We ran HSE on nitrogen on the oxygen site with added hydrogen near the interface of a-HfO2 on a-InGa3Zn2O8 (z = 6.4 Å into amorphous InGa3Zn2O8, with z = 0 at interface 1) (remark: one site in one model; the passivant doesn't stay bonded at the defect; not checked against measurements) and found that its binding energy (positive if bound) relative to interstitial H 4.9 Å into the amorphous InGa3Zn2O8 (Fermi level at mid-gap of amorphous InGa3Zn2O8) is 0.21 eV and its binding energy (positive if bound) relative to interstitial H 4.9 Å into the amorphous InGa3Zn2O8 (Fermi level at the CBM of amorphous InGa3Zn2O8) is 0.73 eV.